Computed values

Within r2SCAN+D3(BJ)-ATM, As replacing S (site 6 of 7) in ordered Mg0.125Zn0.875S0.875Se0.125 (P3m1, no. 156) (on 1 of 21 sublattice sites) is found to have a substitution energy E_sub of 2.90 eV.
Ni replacing Co in UCoGa5 (P4/mmm, no. 123) (on 1 of 4 sublattice sites) was studied in hybrid DFT (HSE06), where its substitution energy E_sub equals -0.56 eV.
Within r2SCAN+D4+SOC, a sheet of CuC3NH4I (P-1) (1 layer) (remark: doubtful: it includes the strain energy of another functional's geometry) is found to have a ΔEf of -0.14 eV per atom.
Nb3Pd2(101) surface (I4/mmm, no. 139) (d_slab = 8.3 Å) was studied in DFT (r2SCAN), where its avg. NN distance rNN equals 2.711 Å, its slab thickness between the outermost nuclei equals 7.710 Å and its shortest interatomic distance equals 2.599 Å.
Within hybrid DFT (HSE06), the (100) surface of Nb2Se (C2/m) (6.9 Å film) (remark: doubtful: it includes the strain energy of another functional's geometry) is found to have a specific surface energy of 1.02 J/m2.
Within DFT (PBEsol), Zr replacing Sn in Cu3Sn (P6_3/mmc, no. 194) (on 1 of 6 sublattice sites) is found to have a N(E) within ~0.4 eV of EF of 0.325 states/eV per atom.
Within PBEsol+DMFT, CrAu3 (I4/mmm, no. 139) is found to have a largest long-lived d-shell local moment in the paramagnetic state of 4.425 μB and a largest equal-time local magnetic moment of any d shell of 4.494 μB.
Within BEEF-vdW, Mg4AuZn3(10-10) surface (R-3m, no. 166) (d_slab = 6.6 Å) (remark: doubtful: it includes the strain energy of another functional's geometry) is found to have a specific surface energy of 0.85 J/m2.
Within HSE12, a (010)-oriented film of Ta3Al (≈10-Å-thick layer, indices in the ordered crystal's lattice basis) is found to have a N(E) within ~0.2 eV of EF of 0.540 states/eV per atom.
Within DFT-LDA, the neutral H vacancy in H4MnO2Cl2 (C2/m, no. 12) (supercell size: 36 atoms) (remark: not the ground state) is found to have a net spin magnetic moment per cell of 19 μB and a max. atomic spin moment ms of 4.800 μB.
Cs2SrZn2S4(110) surface (C2/m, no. 12) (d_slab = 11.8 Å) was studied in HISS, where its IP equals 5.91 eV.
Within HSE03, WCoNi2(100) surface (I4/mmm, no. 139) (d_slab = 5.2 Å) (remark: doubtful: it includes the strain energy of another functional's geometry) is found to have a specific surface energy of 2.08 J/m2.
Within DFT-LDA, Heusler VCo2Ga(110) surface (d_slab = 8.0 Å) is found to have a N(E) within ~0.2 eV of EF of 1.054 states/eV per atom and a max. atomic spin moment ms of 0.000 μB.
Mn substituting for Fe in FeB4O7 (Cmcm) (1 in 4) was studied in r2SCAN+rVV10, where its net spin magnetic moment per cell equals 17 μB and its max. atomic spin moment ms equals 4.336 μB.
Within hybrid DFT (HSE06), Sb replacing Se (site 3 of 4) in wurtz-kesterite Li2ZnGeSe4 (on 1 of 16 sublattice sites) is found to have an a-axis length of 6.620 Å, a b lattice parameter of 7.013 Å, a unit-cell parameter c of 10.64 Å, an average distance from the dopant site to its 4 nearest neighbors of 2.743 Å and a relative change in volume per atom of 1.835 %.
Mg2YIn3(100) surface (Cmmm, no. 65) (d_slab = 6.8 Å) was studied in MS0, where its workfunction equals 3.67 eV.
Within MS-PBEl, Zr2Ag2InSn3 (Fmmm, no. 69) (remark: doubtful: it includes the strain energy of another functional's geometry) is found to have a ΔH_mix relative to ZrAgIn2 (P4/mmm) and ZrAgSn2 (P4/mmm) of -5.152 meV/atom.
HfRh2Al5(100) surface (I4/mmm, no. 139) (d_slab = 6.1 Å) was studied in optPBE-vdW, where its workfunction equals 4.62 eV.
Within r2SCAN+D3(BJ)-ATM, a free-standing 2D crystal of CdI2 (cadmium iodide) (R-3m, no. 166) (layer count 3) is found to have an IP of 6.61 eV.
Ba3Au4 (R-3, no. 148) was studied in HISS, where its N(E) within ~0.4 eV of EF equals 0.486 states/eV per atom.
Within hybrid DFT (HSE06), Cd2HgSSe2 (I-4m2, no. 119) is found to have a calculated direct band gap of 0.996 eV.
A neutral Se vacancy (next to 1 Cd and 3 Hg) in Cd3Hg2Se2Te3 (Cm) (30-atom cell) was studied in evGW@r2SCAN, where its calculated max. energy gap near EF equals 1.396 eV and its calculated energy gap between occupied and unoccupied states equals 1.396 eV.
Within DFT (PBEsol), a neutral P antisite on the Cu site in Ca2Mg2CuP3 (P6_3/mmc, no. 194) (48-atom supercell, elemental reference states) is found to have a ΔEf of 1.15 eV.
Sn replacing In (3-fold site) in IrIn3 (Cmcm, no. 63) (on 1 of 18 sublattice sites) was studied in DFT (r2SCAN), where its N(E) within ~0.4 eV of EF equals 0.366 states/eV per atom.